According to RPBE, S substituting for Si at the Σ3 (111)[1-10] symmetric tilt grain boundary in fluorite NiSi2 (one solute atom per 0.88 nm²) (remark: not checked against measurements) has a segregation energy from a substitutional site in bulk NiSi2 (negative if bound) (most stable site) of -1.42 eV.
At the r2SCAN level, Ni substituting for Si at the metastable form of the coincidence interface of Si-terminated NiSi2(111) with N-terminated TiN(111) (substituting on the most open Si site, one antisite atom per 0.88 nm², matched at 7:12 surface cells, rotated by 10.9°, TiN strained by -2.8% and -2.8%) (remark: not checked against measurements; an idealized interface, with no sites tried inside the TiN; the clean interface may be only metastable) shows a segregation energy from a substitutional site in bulk NiSi2 (negative if bound) of 1.55 eV.
According to r2SCAN, Ni substituting for Si at the metastable form of the coincidence interface of Si-terminated NiSi2(111) with O-terminated α-quartz SiO2(0001) (substituting on the most compressed Si site, one antisite atom per 0.88 nm², matched at 7:4 surface cells, rotated by 19.1°, SiO2 strained by 2.4% and 2.4%) (remark: not checked against measurements; an idealized interface, with no sites tried inside the SiO2; the partner has distorted; the clean interface may be only metastable; the antisite atom relaxes over 1 Å off that site) has a segregation energy from a substitutional site in bulk NiSi2 (negative if bound) of 3.01 eV.